Task: estimate the DFT (r2SCAN) result for monoclinic K2Si2O5 (P21/c, no. 14).
Answer: Wulff shape flatness 2.62, Wulff area ratio A_{hkl}/A_total for the dominant form 58 %, mean specific surface energy of the Wulff polyhedron 0.51 J m⁻², 5 nm particle formation energy -2.657 eV per atom and sphericity of the Wulff shape 0.75

Task: estimate the DFT (r2SCAN) result for In14Hf7Zr13N30 (Pm).
Answer: mean atomic volume 15.3 A^3/atom

Q: What does DFT (r2SCAN) give for Y2Pd8Si3As2 (Cmce)?
A: The calculated electronic band gap is 0.00 eV.

Q: What does DFT (r2SCAN) give for orthorhombic LaLu2O3N (Pnma, no. 62)?
A: The ΔEf is -3.14 eV per atom.

Q: What does hybrid DFT (HSE06) give for triclinic Ca2PbZrSi2O10 (P-1, no. 2)?
A: The calculated direct band gap is 4.25 eV.

Q: What does PBE0 give for monoclinic Li10SrLa4Al4SiO20 (Cm, no. 8)?
A: The net spin moment is 0.00 μB/atom.

Task: estimate the DFT (r2SCAN) result for trigonal NiPd6Bi4Te4 (P3m1, no. 156).
Answer: mean atomic volume 22.6 A^3/atom

Q: What does r2SCAN+rVV10 give for MgSb2Te2 (R-3m)?
A: The theoretical density is 6.01 g/cm^3, the cohesive energy Ec is 2.78 eV per atom and the density of states at the Fermi level is 0.487 per eV per atom.

Q: What does DFT (r2SCAN) give for orthorhombic Sc3RuC4 (Immm, no. 71)?
A: The net spin moment is 0.00 μB/atom.

Q: What does r2SCAN+rVV10 give for tetragonal CsBO2 (P41212, no. 92)?
A: The calculated electronic band gap is 3.96 eV.

Q: What does hybrid DFT (HSE06) give for ZnAl2S4 (Fd-3m)?
A: The calculated electronic band gap is 3.44 eV.
Measurements on ZnAl2S4 (Fd-3m) find a band gap of 3.42 eV (spinel).

Q: What does r2SCAN+D4 give for monoclinic LiB18N18 (C2/m, no. 12)?
A: The theoretical density is 2.34 g/cm^3, the energy relative to competing phases is 52 meV/atom and the density of states at the Fermi level is 0.15 per eV per atom.

Q: What does DFT (r2SCAN) give for the rhombohedral Zn3TeO6(01-12) surface (R-3, no. 148)?
A: The surface energy σ is 0.99 J m⁻².

Task: estimate the r2SCAN+rVV10 result for monoclinic NH4TlGe2Cl6 (Pc, no. 7).
Answer: mean atomic volume 20.8 A^3/atom

Task: estimate the DFT (r2SCAN) result for hexagonal Ni3Ga2Al (P6/mmm, no. 191).
Answer: ΔEf -0.43 eV per atom

Task: estimate the DFT (r2SCAN) result for the hexagonal Sc3NbN4(10-12) surface (P63/mmc, no. 194).
Answer: surface energy σ 2.13 J m⁻²

Task: estimate the DFT (r2SCAN) result for rhombohedral Ac4Sb3F3 (R-3m, no. 166).
Answer: incompressibility 62 GPa

Q: What does band alignment (HSE06, as a correction to r2SCAN+rVV10) give for the triclinic W7S30(001) surface (P1, no. 1)?
A: The HER driving force of conduction-band electrons at pH 7 from HSE06 is 0.57 eV, the HSE06 driving force for water oxidation at pH 7 is 0.60 eV and the minimum HSE06 band-edge margin of the lowest-energy surface for straddling the water redox potentials at neutral pH is 0.57 eV.

Q: What does hybrid DFT (HSE06) give for monoclinic Cs2NaYBr6 (P21/c, no. 14)?
A: The calculated direct band gap is 5.51 eV.

Task: estimate the B3LYP result for trigonal PtAu18Al18S35 (P3m1, no. 156).
Answer: ΔEf -0.90 eV per atom

Task: estimate the DFT (r2SCAN) result for monoclinic Na2DyReO6 (P21/c, no. 14).
Answer: mean atomic volume 12.5 A^3/atom

Task: estimate the DFT (r2SCAN) result for NaPd6Au (Fm-3m).
Answer: mean atomic volume 15.5 A^3/atom

Task: estimate the DFT (r2SCAN) result for tetragonal HfPt2CdAs2 (I-42d, no. 122).
Answer: mean atomic volume 19.9 A^3/atom

Task: estimate the DFT (r2SCAN) result for the (11-20) surface of Ti2Fe3Zn (P-3m1).
Answer: surface energy σ 1.98 J m⁻²